Calculations on LuRhAu2 (P4/mmm) with r²SCAN yield a density of states within about 0.2 eV of the Fermi level of 0.135 states/eV per atom.
With r²SCAN, we obtain for Au2In2Sb (P-3m1, trigonal) (under uniaxial strain of -1.5% in the [11-20] direction) a density of states within about 0.2 eV of the Fermi level of 0.372 states/eV per atom.
With r²SCAN, we obtain for Ni4MgSb (C2/m, monoclinic) (lattice parameters set to Ni4ZnSb values) a density of states within about 0.2 eV of the Fermi level of 0.610 states/eV per atom.
Calculations on CoPtW2P4 (P-3m1, trigonal) with rev-vdW-DF2 yield a density of states within about 0.2 eV of the Fermi level of 0.323 states/eV per atom.